We ran r2SCAN on YMgAl intermetallic in P63/mmc, hexagonal and found that its ΔEf is -0.32 eV per atom.